First-principles data

## Ta4W [R-3m], -1.5% uniaxial strain along [11-20]
r²SCAN results
electronic density of states near the Fermi level (within about 0.2 eV): 1.014 states/eV per atom
E_strain: 2.130 meV atom⁻¹
uniaxial stress (tension positive): -2.805 GPa

## Hg₂Y [No. 191]
GGA-PBEsol results
lowest zone-center optical phonon frequency (negative if imaginary): 40.94 cm-1

## RuWMo₄ [No. 123], in the Ta₄WRu lattice
OFR2 results
electronic density of states near the Fermi level (within about 0.2 eV): 1.037 states/eV per atom

## Sn₂Ag₂La [No. 139]
r²SCAN results
atomic volume: 24.7 Å³ per atom